Calculated properties

ZrTaAlC [P-3m1] | PET-OMat-S (machine-learned potential) (remark: without LO-TO splitting) | highest optical phonon frequency at Γ 636 cm-1
VPtSSe<sub>3</sub> [Pm] | PBE+D3(BJ) | a-axis length 5.495 angstrom | lattice parameter b 3.556 angstrom | c-axis length 5.877 angstrom | density 7.450 g/cm^3 | average nearest-neighbor distance 2.424 angstrom | cell angle beta (conventional cell) 91.64 deg